DFT results

reaction MoH2Cp2* + O* → MoH2(cyclo[CCHCHCHCH])(Cp)* + OH* on Mo(110) precovered with 11.4 O per nm², 1.75 nm² cell; harmonic transition-state theory on optB88-vdW//rev-vdW-DF2 (remark: the same calculation in rev-vdW-DF2 missed its lab check on clean surfaces' barriers; the layer rearranges into a lower form than its reference; the layer has a lower arrangement that the search missed; the layer rearranges into a higher form than its reference, and a lower one may exist; may be too fast, as any rise to the separated fragments isn't counted); log10 of the forward rate constant in s⁻¹ (200 °C, per site at unit coverages): 1.1; log10 of the forward rate constant in s⁻¹ (300 °C, per site at unit coverages): 3.4; log10 of the forward rate constant in s⁻¹ (400 °C, per site at unit coverages): 5.0